Mg6ZnCd3 (Cm) / HSEsol (remark: doubtful: the cell and its end members may not have kept one structure) / energy of mixing from Mg3Zn2 and Mg3Cd2 in the Immm structure: 5.564 meV/atom